Calculated properties

formula; case; theory; remark; ⟨Z*_aa⟩ of O [e]; ⟨Z*_bb⟩ of O [e]; average dynamical effective charge of oxygen in the c direction [e]
TiO2 in the rutile structure with Ba on 2 of the Ti sites and vacancies on 2 of the O sites in 8 formula units; lowest arrangement found, stress-free, space group C2, the ideal rutile cell's axes a ≤ b; PBEsol on r2SCAN+rVV10 geometries; "not checked against measurements; the rutile cell is probably only metastable; the rutile cell is partly reconstructed; functionals give different space groups; the structure is a saddle, not a minimum"; -2.43; -2.39; -2.65